Simulation summary

| Crystal | Case | Theory | Remark | ΔE_B(Hf 4f7/2) relative to the substrate line [eV] |
|---|---|---|---|---|
| hydroxylated m-HfO₂(001) slab with 7.6 bridge-bonded OH per nm² of surface | surface Hf atom (bonded to 6 O, and to Cl of the adsorbate; 1.2 Å below the adsorbate-free surface's top heavy atom) beside intact adsorbed Cl2, coverage 0.95 per nm² | PBEsol ΔSCF on r²SCAN+rVV10 geometries | its lab check passed, but had no case like this; less sure for a transition metal in a compound | 0.06 |